DFT results

When a neutral Al vacancy in Cr2AlC MAX phase (P6_3/mmc) is calculated with the RPA on a vacancy (on r2SCAN's orbitals, as a correction to PBEsol), the RPA-corrected E_f(V_Al) is 1.99 eV.